First-principles data

gaseous SbCl2I, name: dichloroiodoantimony / binary-encounter-Bethe (BEB) theory on G0W0 levels//ωB97X-D3(BJ) (remark: this method missed its lab check) / peak electron-impact TICS 16.8 Å²
Zn at the Σ3 (112)[1-10] symmetric tilt grain boundary in fcc Ir, one solute atom per 0.72 nm² / RPBE (remark: only its sign in r2SCAN was checked against measurements) / ΔW$_{sep}$ per solute atom (Rice-Wang), solute at the most stable site of either fracture surface, negative for embrittlement -1.08 eV
amorphous GaZnO_x (Ga/Zn = 1/2), Ga atom (bonded to 4 O at 1.81 to 1.87 Å) (the lower in coupling of 2 such), defect-free, melt-quenched sample 5 / LAK on r2SCAN geometries (remark: such values missed their lab check; a learned potential made the glass) / NQCC C_Q for Ga-71 -11.5 MHz
amorphous InGaZnO4, In atom (bonded to 4 O; to 5 O without the defect; 2.57 Å from the defect) at an O vacancy (charge +2; the missing O was bonded to 1 In, 1 Ga and 2 Zn; nearest metals Zn at 2.2 Å, Zn at 2.4 Å, Ga at 2.5 Å, In at 2.6 Å and Ga at 3.5 Å) / HSE06 on r2SCAN geometries (remark: such values missed their lab check, which had only other elements; a learned potential made the glass) / C_Q(¹¹⁵In) -379 MHz